RhNiCuZn (space group F-43m), (110) surface, 10.2 Å film; r2SCAN+rVV10 (remark: doubtful: the cells may be in different spin or electronic states, so their differences needn't come from the stated change); density of states within about 0.2 eV of the Fermi level: 1.212 states/eV per atom